Task: estimate the r2SCAN+U result for CoNbF<sub>6</sub> (cobalt niobium fluoride) [P-1, no. 2] (remark: the magnetic order is undecided).
Answer: net moment 0.25 μB per atom